Calculated properties

## magnesium zinc oxide (MgZn4O5) (P3m1)
r2SCAN meta-GGA results
elastic constant (C11): 209 GPa
elastic constant (C12): 124 GPa
elastic constant (C13): 108 GPa
elastic constant (C33): 205 GPa
elastic constant (C44): 41.1 GPa
elastic constant (C14): -0.4 GPa

## KAgSeO4 (P31c)
r2SCAN meta-GGA results
mean electron effective mass: 0.49 m_e

## calcium platinum phosphide (CaPt4P2) (P4_2/mnm)
r2SCAN meta-GGA results
mean Bader charge (Ca): 1.44 e
mean Bader charge (Pt): -0.35 e
mean Bader charge (P): -0.01 e

## Sc-Co-Ru-Sn compound Sc4CoRu2Sn (R-3m)
r2SCAN meta-GGA results
resistivity times mean free path along worst axis: 164 ×10⁻¹⁶ Ω m²